Simulation summary

According to r²SCAN+rVV10, CaAuBi2 (I4/mmm) has an enthalpy of formation of -0.49 eV/atom.
According to r²SCAN, LiCm(CN2)2 (P21/m) has an enthalpy of formation of -0.80 eV/atom.
According to r²SCAN+U, calcium cobalt rhodium oxide (CaCo3Rh4O12) (Im-3) has an enthalpy of formation of -1.33 eV/atom.
According to r²SCAN+rVV10, As2Te (P-3m1) has an enthalpy of formation of 0.05 eV/atom.
According to r²SCAN+rVV10, rubidium protactinium telluride (Rb2Pa2Te5) (Cmce) has an enthalpy of formation of -1.20 eV/atom.
At the r²SCAN level, P1 Sb2 Sc4 Se1 (P2/m) shows an enthalpy of formation of -1.44 eV/atom.
According to r²SCAN+rVV10, strontium lanthanum arsenide (Sr3LaAs3) (P213) has an enthalpy of formation of -1.51 eV/atom.
At the r²SCAN+rVV10 level, C4H8O2 (P-1) shows an enthalpy of formation of -0.42 eV/atom.
According to r²SCAN, Y6Mg23Au intermetallic (Fm-3m) has an enthalpy of formation of -0.14 eV/atom.
According to r²SCAN, Ca3Pt7Cu2 (R-3m) has an enthalpy of formation of -0.80 eV/atom.
According to r²SCAN, Sc4CoRh2Zn intermetallic (R-3m) has an enthalpy of formation of -0.68 eV/atom.
According to r²SCAN, C1 Sc3 Se2 (C2/m) has an enthalpy of formation of -1.55 eV/atom.
According to r²SCAN+rVV10, La5Si2Sb2 (Cmce) has an enthalpy of formation of -1.08 eV/atom.
At the r²SCAN level, barium lanthanum hafnium oxide (Ba2LaHfO6) (C2/m) shows an enthalpy of formation of -3.22 eV/atom.
According to r²SCAN+rVV10, strontium tin hydride (Sr3SnH2) (Cmcm) has an enthalpy of formation of -0.72 eV/atom.
According to r²SCAN, Sc6IrSn2 intermetallic (P-62m) has an enthalpy of formation of -0.72 eV/atom.
At the r²SCAN level, Pd8 Se1 Si2 (C2/m) shows an enthalpy of formation of -0.49 eV/atom.
According to r²SCAN+rVV10, Br8 H2 K1 Np1 (P-1) has an enthalpy of formation of -1.07 eV/atom.
At the r²SCAN level, scandium magnesium iron carbide (Sc2MgFeC) (P4/mmm) shows an enthalpy of formation of -0.27 eV/atom.
At the r²SCAN level, NiPd14Pt (Amm2) shows an enthalpy of formation of 0.01 eV/atom.
According to r²SCAN+rVV10, sodium gallium bromide (NaGaBr4) (Pnma) has an enthalpy of formation of -1.25 eV/atom.
At the r²SCAN+U level, potassium uranium titanium oxide (KUTiO5) (C2/c) shows an enthalpy of formation of -3.19 eV/atom.
According to r²SCAN+rVV10, cesium lead protactinium sulfide (CsPbPaS4) (Imma) has an enthalpy of formation of -1.41 eV/atom.
According to r²SCAN, TaCo4Zn3 (I4/mmm) has an enthalpy of formation of -0.07 eV/atom.